Calculated properties

cubic Y₂O₃ (space group Ia3̄), defect pair of Zr on the Y site and Ge on the Y site (ZrY–GeY), charge -2, on the Y site with 6 O at 2.25 to 2.33 Å and the Y site with 6 O at 2.28 Å, atom: O with 1 Zr at 1.97 Å and 2 Y at 2.21 to 2.32 Å, 2.0 Å from the defect
functional: DFT-r2SCAN
QTAIM atomic charge of O in the ground state: -1.36 e
change in O Bader charge relative to the perfect crystal: 0.11 e

clean Si(001)-2×1, calculated in a cell of four dimers, neutral C atom on Si's site, 1.18 nm² surface cell
functional: r²SCAN+rVV10
remark: this method missed its lab check
E_seg(9→2), negative if favourable: -0.24 eV

VSi₂ (space group P6₂22), He interstitial (Heᵢ), most favorable position, He surrounded by 1 V and 2 Si atoms
functional: DFT-r2SCAN
Bader charge on He: -0.19 e
He Bader volume: 3.7 Å3

gas-phase abstraction by atomic Cl from Co(tmeda)Cl₂, giving Co(CH₃N(CH₃)CH₂CHN(CH₃)CH₃)Cl₂ and HCl, tmeda: tetramethylethylenediamine
functional: ωB97M-V on a saddle from the learned potential OrbMol-v2
remark: not checked against measurements; DFT didn't confirm this saddle
triplet-path TS energy relative to the isolated reactants (electronic, no ZPE): 14.9 kJ mol⁻¹